DFT results

We ran optB88-vdW//rev-vdW-DF2 on Cu(CH3)* on Al-terminated θ-CuAl2(001) (remark: the same calculation in rev-vdW-DF2 missed its lab check) and found that its formation energy referenced to solid Cu and gas-phase CH4 and H2 is 0.70 eV.

When one added water molecule (whole or as two hydroxyls) in amorphous In-Zn oxide (In:Zn = 1:2) (mean over sites beside voids, Fermi level at the conduction band minimum, against water vapour) is calculated with HSE06 (relaxed in HSE06) (remark: a learned potential made the glass; not checked against measurements, and a related check on crystals missed; without dispersion), the formation energy (charge 0, as two hydroxyls) is -0.82 eV and the formation energy (charge 0, as a whole molecule) is -0.15 eV.

When adsorbed RuCl(CO) on Al-terminated RuAl(100) carrying 5.6 pre-adsorbed C per nm² (simulation cell of 1.07 nm² in the surface plane) is calculated with RPBE//rev-vdW-DF2 (remark: the same calculation in rev-vdW-DF2 missed its lab check on clean surfaces; the surface itself rearranges; the layer rearranges into a higher form than its reference, and a lower one may exist), the formation energy with Ru(s), CH4(g), H2O(g), HCl(g) and H2(g) as reference species is 0.78 eV and the change in adsorbate binding energy from the clean surface (positive = weakened, negative = strengthened) is 0.32 eV.

When Ti(HCl)(NH2)Cl3 on N/Ti-terminated TiN(100) is calculated with r²SCAN+rVV10//rev-vdW-DF2 (remark: the same calculation in rev-vdW-DF2 missed its lab check), the reaction energy to form it from solid titanium and gaseous HCl, NH3 and H2 is -9.06 eV.

We ran RPBE//rev-vdW-DF2 on SiHN(C(CH3)(NCH3))(CH3) on Ru(10-15) (remark: the same calculation in rev-vdW-DF2 missed its lab check; some starts fell apart, so it may be short-lived) and found that its reaction energy of formation from gaseous CH4, NH3, SiH4 and H2 is 2.92 eV.

When self-trapped holes (a peroxide at charge +2) in amorphous In-Ga-Zn oxide (In:Ga:Zn = 5:1:6) (on atoms within a few Å of an O site at the top of the valence band, originally bonded to Zn at 1.89 Å, Zn at 1.93 Å, Zn at 1.95 Å, Zn at 2.04 Å, Fermi level at the conduction band minimum, against the perfect film) is calculated with r²SCAN (remark: a learned potential made the glass; not checked against measurements, and a related check on crystals missed; one site in one model; the holes would rather be in the valence band), the formation energy at charge +2 is 2.59 eV.

When hydrogen interstitial close to the amorphous Al2O3/amorphous InGaZn4O7 interface (distance to interface 2 = 1.5 Å, in a-Al2O3, CN(O) = 1 at q = +1, CN(Al) = 2 at q = -1, EF - E_VBM(a-InGaZn4O7) = 0, μ referenced to H2 molecules) is calculated with r²SCAN (remark: one site in one model; its depth differs with its charge; not checked against measurements), the formation energy of the defect with charge q = +1 is -2.07 eV.

We ran r²SCAN+rVV10//rev-vdW-DF2 on Ta(N(CH3)2)(NH) adsorbed on N-terminated ε-TaN(10-11) (remark: the same calculation in rev-vdW-DF2 missed its lab check) and found that its reaction energy to form it from solid tantalum and gaseous CH4, NH3 and H2 is -0.61 eV.

We ran rev-vdW-DF2 on CCC on Al/Ir-terminated IrAl(110) (remark: this method missed its lab check) and found that its ΔEf [CH4(g)/H2(g) reference] is 6.14 eV.

We ran r²SCAN on O interstitial in an amorphous In-Zn mixed oxide (In:Zn = 1:3 by moles of metal) (at a site where it rests at charge 0 as a peroxide ion, with O bonded to Zn at 2.07 Å, In at 2.28 Å, In at 2.41 Å, and O bonded to Zn at 2.05 Å, Zn at 2.10 Å, In at 2.22 Å, Fermi level at the conduction band minimum, against ½O2) (remark: a learned potential made the glass; not checked against measurements, and a related check on crystals missed; a single hole may be bound too weakly; one site in one model) and found that its formation energy at charge -1 is 0.07 eV.

We ran RPBE//rev-vdW-DF2 on Rh(211) slab carrying adsorbed Rh(cyclo[CH2CHCHCHCHCH]) (remark: the same calculation in rev-vdW-DF2 missed its lab check) and found that its formation energy referenced to solid Rh and gas-phase CH4 and H2 is 6.34 eV.

We ran r²SCAN+rVV10//rev-vdW-DF2 on COOH adsorbed on Mo(110) precovered with 1.7 PhEt per nm² (1.75 nm² cell, PhEt: ethylbenzene) (remark: the same calculation in rev-vdW-DF2 missed its lab check on clean surfaces; the search may have missed a lower arrangement of the layer) and found that its reaction energy to form it from the gases H2O, CH4 and H2 is 0.52 eV.

When interstitial chlorine in amorphous indium gallium zinc oxide (In:Ga:Zn = 1:4:1) (at a site where it is a chloride anion at net charge -1, Cl bound to neighboring Zn at 2.33 Å and In at 2.71 Å, electron chemical potential at the CBM, μ_Cl = ½μ(Cl2)) is calculated with HSE06 (relaxed in HSE06) (remark: a learned potential made the glass; not checked against measurements; one site in one model), the formation energy at charge -1 is -1.14 eV.

When SiH3SiHSiH3 adsorbed on Si-terminated hexagonal MoSi2(10-11) is calculated with r²SCAN+rVV10//rev-vdW-DF2 (remark: the same calculation in rev-vdW-DF2 missed its lab check; some starts fell apart, so it may be short-lived), the ΔEf [SiH4(g)/H2(g) reference] is -1.14 eV.

When the Co(CH3CH(CH2)NC(CH3)NCH(CH3)CH3) fragment adsorbed on the (110) surface of CoAl terminated by both aluminum and cobalt is calculated with RPBE//rev-vdW-DF2 (remark: the same calculation in rev-vdW-DF2 missed its lab check; the program warned about an electronic state), the reaction energy to form it from solid cobalt and gaseous CH4, NH3 and H2 is 9.43 eV.

When a near-interfacial V_Si center in a Si3N4-on-Si(001) stack (3.8 Å inside the Si as measured from interface 2, site with 4 bonds to Si, EF = 0 (VBM of Si), relative to elemental Si) is calculated with HISS (remark: one site in one model; includes a wider rearrangement of the stack; not converged with the cell's size; not checked against measurements), the formation energy of the defect with charge q = +1 is 3.42 eV.

When CH3CH2CH2 adsorbed on the Si-terminated TiSi(210) surface (b < c < a) is calculated with rev-vdW-DF2 (remark: this method missed its lab check), the ΔEf [CH4(g)/H2(g) reference] is 1.56 eV.

When an O vacancy near the interface of HfO2/SiO2 on Si(001) (0.2 Å into the Si from interface 4, the lower (001) face of Si against SiO2, at a site bonded to 2 Si, Fermi level at the VBM of Si, against O2 molecules) is calculated with r²SCAN (remark: one site in one model; not checked against measurements), the formation energy of the defect with charge q = 0 is 4.69 eV, the formation energy of the defect with charge q = -1 is 6.99 eV and the formation energy of the defect with charge q = -2 is 8.04 eV.

When O interstitial in amorphous InGaZnO4 (cooling rate 270 K/ps) (peroxide site, distances for charge 0: r(Zn–O_a) = 1.91, 1.98 Å, r(Ga–O_b) = 1.91 Å, r(Zn–O_b) = 2.16 Å, EC − EF = 0, ref. ½O2) is calculated with HSE06 (relaxed in HSE06) (remark: a learned potential made the glass; not checked against measurements, and a related check on crystals missed; one site in one model), the formation energy at charge 0 is 0.59 eV, the formation energy at charge -1 is -0.09 eV and the formation energy at charge -2 is -1.55 eV.

When H_i near the m-HfO2(001)/a-SiO2 interface (1.6 Å into the amorphous SiO2 from interface 1, bonded to 1 O at charge +1, bonded to 1 Si at charge -1, Fermi level at the VBM of monoclinic HfO2, against H2 molecules) is calculated with HISS (remark: one site in one model; includes a wider rearrangement of the stack; not checked against measurements), the formation energy of the defect with charge q = -1 is 5.14 eV.

When Si2 on Al/Rh-terminated RhAl(110) is calculated with RPBE//rev-vdW-DF2 (remark: the same calculation in rev-vdW-DF2 missed its lab check; an adsorbate's atoms are at most weakly bonded to each other), the ΔEf [SiH4(g)/H2(g) reference] is -0.28 eV.

When SiICH3 surface species on a TaSi2(10-12) slab with silicon termination is calculated with r²SCAN+rVV10//rev-vdW-DF2 (remark: the same calculation in rev-vdW-DF2 missed its lab check; some starts fell apart, so it may be short-lived), the reaction energy of formation from gaseous CH4, SiH4, HI and H2 is -1.22 eV.

When SiF2CH3 surface species on a NbSi2(10-12) slab with silicon termination is calculated with r²SCAN+rVV10//rev-vdW-DF2 (remark: the same calculation in rev-vdW-DF2 missed its lab check), the reaction energy of formation from gaseous CH4, SiH4, HF and H2 is -3.18 eV.

We ran r²SCAN+rVV10//rev-vdW-DF2 on adsorbed ScBr on Al3Sc(111) (mixed Al/Sc termination, N precoverage 12.1 nm⁻²) (simulation cell of 1.16 nm² in the surface plane) (remark: the same calculation in rev-vdW-DF2 missed its lab check on clean surfaces; the surface itself rearranges; the layer rearranges into a higher form than its reference, and a lower one may exist; the layer has a lower arrangement that the search missed; may include a further rebuilding of the surface) and found that its formation energy referenced to solid Sc and gas-phase HBr and H2 is -5.21 eV and its change in adsorbate binding energy from the clean surface (positive = weakened, negative = strengthened) is -2.66 eV.

When near-interface O vacancy in Al2O3/Al0.25Ga0.75N(0001) (a-Al2O3/Al0.25Ga0.75N(0001) Ga-face, interface 1, 3.6 Å into the a-Al2O3, site bonded to 3 Al, EF = E_VBM(Al0.25Ga0.75N), O2 molecule reference) is calculated with HISS (remark: one site in one model; includes a wider rearrangement of the stack; not converged with the cell's size; not checked against measurements), the formation energy of the defect with charge q = +1 is 3.04 eV.

When interstitial oxygen in amorphous indium gallium zinc oxide (In:Ga:Zn = 2:1:3) (at a site where it rests at charge 0 as a peroxide ion, with O bonded to Zn at 1.95 Å, Zn at 1.97 Å, Zn at 2.43 Å, and O bonded to Zn at 1.95 Å, In at 2.22 Å, Fermi level at the conduction band minimum, against ½O2) is calculated with HSE06 (relaxed in HSE06) (remark: a learned potential made the glass; not checked against measurements, and a related check on crystals missed; one site in one model; a lower form of another sort isn't counted), the formation energy at charge -1 is 0.83 eV.

We ran rev-vdW-DF2 on Ti(cyclo[CCHCHCHCHCH])(C6H6) adsorbed on Al-terminated γ-TiAl(110) (remark: this method missed its lab check) and found that its formation energy referenced to solid Ti and gas-phase CH4 and H2 is 11.33 eV.

When Si-terminated IrSi(011) slab (axes b < a < c) carrying adsorbed PF2 is calculated with optB88-vdW//rev-vdW-DF2 (remark: the same calculation in rev-vdW-DF2 missed its lab check), the reaction energy to form it from the gases HF, PH3 and H2 is -2.29 eV.

When SiF2N(CH3)2 adsorbed on the Si-terminated C54 TiSi2(111) surface is calculated with rev-vdW-DF2 (remark: this method missed its lab check), the E_f vs. CH4(g), NH3(g), SiH4(g), HF(g) and H2(g) is -2.34 eV.

When cyclo[CCH2CH2CHCHCH2CH2CH] adsorbed on Ir(111) precovered with 5.0 O per nm² (simulation cell of 1.61 nm² in the surface plane) is calculated with rev-vdW-DF2 (remark: this method missed its lab check on clean surfaces), the ΔEf [CH4(g)/H2(g) reference] is 6.41 eV.

When Cl interstitial in an amorphous Ga-Zn mixed oxide (Ga:Zn = 1:5 by moles of metal) (three-coordinate chloride site when q = -1, r(Zn–Cl) = 2.36, 2.60 and 2.82 Å, EC − EF = 0, ½Cl2 reference state) is calculated with DD-PBE0 (remark: a learned potential made the glass; not checked against measurements; one site in one model), the formation energy at charge -1 is -1.37 eV.

We ran r²SCAN+rVV10//rev-vdW-DF2 on CH3N(CH2)CH2C(CH2)O on Cu(111) (remark: the same calculation in rev-vdW-DF2 missed its lab check) and found that its reaction energy of formation from gaseous CH4, H2O, NH3 and H2 is 6.08 eV.